At the DFT-PBEsol level, orthorhombic AlAs₃Ga₂ (Cmc2₁, orthorhombic) (ordered, space group Cmc21, 56% unlike pairs) shows an energy relative to the Cmc21 order with 33% unlike pairs of 1.363 meV/atom.